Calculated properties

Mg2Mo3O8 (P63mc), In substituting for Mg (6-fold site), 1 in 4 by DFT-r2SCAN (remark: doubtful: a label or description may not fit the structure that was computed) => calculated maximum gap around the Fermi energy 0.780 eV, calculated gap between the highest occupied and lowest unoccupied levels 0.000 eV